Crystal, Symmetry, Case, Method, Remark, Result
ordered Hf₀.₅Zr₀.₅O₂, No. 7, "sulfur atom occupying an oxygen lattice site (S_O), polar orthorhombic phase, Hf and Zr in alternate (001) planes, charge -1, spin 1/2, on the O site with 1 Hf and 2 Zr at a mean 2.11 Å, about C1 symmetry, nucleus: Zr with 6 O at 2.10 to 2.38 Å and 1 S at 2.37 Å, with the most spin", HSE06, "hardly checked against measurements for such a metal; much of the isotropic part may be the PAW potential's error; the isotropic part is numerically unsure by about 3 MHz; the orbital term is left out, and may be large; the isotropic part lacks core polarization", principal ⁹¹Zr hyperfine value (smallest in size) 48.6 MHz; principal ⁹¹Zr hyperfine value (middle in size) 65.2 MHz; principal ⁹¹Zr hyperfine value (largest in size) 90.7 MHz
amorphous InGaZnO_x (In/Ga/Zn molar ratio 2/3/1), -, "O atom (bonded to 1 In and 3 Ga at 1.88 to 2.40 Å), defect-free, quenched sample 3", r²SCAN with semicore states, such values missed their lab check; a learned potential made the glass, quadrupole coupling C_Q of ¹⁷O 3.26 MHz